trigonal La2AgAu6 in #164 by r2SCAN → real part of the dielectric function at 633 nm -8.5, ε_2 at 633 nm 13
tetragonal LaNiIrSn2 in #129 by r2SCAN → real part of the dielectric function at 633 nm 1.2, ε_2 at 633 nm 19
tetragonal FePtAl2 in #123 by r2SCAN → real part of the dielectric function at 633 nm 5.5, ε_2 at 633 nm 15
orthorhombic Ti2Ni3Al in #65 by r2SCAN → real part of the dielectric function at 633 nm 9.7, ε_2 at 633 nm 12
monoclinic Ca3Ir2As4 in #12 by r2SCAN → real part of the dielectric function at 633 nm 0.51, ε_2 at 633 nm 13
Li2Sr3Tl in P-3m1 by r2SCAN → real part of the dielectric function at 633 nm -3.1, ε_2 at 633 nm 9.5
tetragonal TbRu2P2 in #139 by r2SCAN → real part of the dielectric function at 633 nm 5.0, ε_2 at 633 nm 14
tetragonal PdPt6Cu in #123 by r2SCAN → real part of the dielectric function at 633 nm -22, ε_2 at 633 nm 23
C15 TiFe2 in #227 by r2SCAN → real part of the dielectric function at 633 nm -6.8, ε_2 at 633 nm 34
tetragonal ScAu3 in #139 by r2SCAN → real part of the dielectric function at 633 nm -2.3, ε_2 at 633 nm 11
Ta2Nb5Al in I4/mmm by r2SCAN → real part of the dielectric function at 633 nm -14, ε_2 at 633 nm 21
orthorhombic LaPdGeSi in #63 by r2SCAN → real part of the dielectric function at 633 nm -0.44, ε_2 at 633 nm 17